DFT results

According to HSE06, a Si DB with three C nearest neighbours near the interface of SiO2/4H-SiC, polar faces (0.8 Å into the 4H-SiC from interface 1, the Si face, (0001), of 4H-SiC against SiO2) (remark: one site in one model; shallow levels aren't counted) has a stable charge with the Fermi level at the VBM of 4H-SiC of 1 e and a stable charge with the Fermi level at the CBM of 4H-SiC of -1 e.